Simulation summary

Electrons in the conduction band of CsAgBr2 (Cmcm, orthorhombic) was studied in r2SCAN+SOC, where its thermopower at 600 K for a doping level of 1e+18 cm⁻³ equals -444 μV K⁻¹, its thermopower at 600 K for a doping level of 1e+19 cm⁻³ equals -251 μV K⁻¹ and its thermopower at 600 K for a doping level of 1e+20 cm⁻³ equals -92 μV K⁻¹. Valence-band holes in Ba(BF4)F (Pmn21, orthorhombic) was studied in r2SCAN+SOC (remark: The holes are so heavy that they may hop rather than move in bands, which the calculation assumes), where its thermopower at 600 K for a doping level of 1e+18 cm⁻³ equals 865 μV K⁻¹, its thermopower at 600 K for a doping level of 1e+19 cm⁻³ equals 667 μV K⁻¹, its thermopower at 600 K for a doping level of 1e+20 cm⁻³ equals 468 μV K⁻¹ and its thermopower at 600 K for a doping level of 1e+21 cm⁻³ equals 267 μV K⁻¹.